First-principles data

1. amorphous In-Ga-Zn oxide (In:Ga:Zn = 1:2:1), O atom (bonded to 1 In and 2 Ga; 2.83 Å from the defect) at interstitial H (charge -1; as H on metal; nearest metals Zn at 1.6 Å, Ga at 1.8 Å, In at 3.1 Å, Ga at 3.2 Å and Ga at 3.2 Å): r²SCAN (remark: such values missed their lab check; a learned potential made the glass; usually not the lowest form at this charge) oxygen-17 quadrupolar coupling C_Q 6.32 MHz, electric field gradient asymmetry parameter 0.16
2. MgO:Be (rock salt, 8 Be_Mg in 16 f.u.), one special quasirandom structure, stress-free, space group P1, pseudo-cubic axes ordered a ≤ b ≤ c: PBEsol (remark: not checked against measurements; the rock-salt cell is probably only metastable; includes local shifts around the defects) average polar shift of Mg in the a direction 0.001 Å, avg. Mg polar shift ∥ b 0.036 Å, average polar displacement of Mg along c 0.094 Å, ionic polarization calculated from formal charges 69.7 μC cm⁻²
3. B at the coincidence interface of Rh(111) with bcc Ta(110), most stable interstitial site, one solute atom per 0.75 nm², matched at 6:5 surface cells, rotated by 19.5°, Ta strained by -0.4% and -2.4%: r²SCAN (remark: not checked against measurements; an idealized interface, with no sites tried inside the Ta) E_seg vs. interstitial solute in bulk Rh (E_seg < 0: segregation favored) -0.25 eV
4. polar orthorhombic (Pca21) Hf0.5Zr0.5O2 with Al on 6.25% of the cation sites and compensating vacancies on 1.56% of the O sites, (111) layer under equibiaxial strain of +2%, one Hf15Zr15Al2O63 special quasi-random cell, domain-wall-free switching through Pbcm with oxygen displaced across the cation layers: HSE06 on r²SCAN+rVV10 geometries calculated bandgap (at the transition state) 5.00 eV